Simulation summary

compound; space group; functional; p-type dopability limit above the valence band edge [eV]; upper limit of the Fermi level under n-type doping, measured down from the CBM [eV]
ordered ZnGa1.5Al0.5O4; R-3m; the study of doping limits (r2SCAN, against HSE06's band edges); 2.03; -0.08
BiCuS2; Pnma; the study of doping limits (r2SCAN+rVV10, against HSE06's band edges); 0.07; 0.31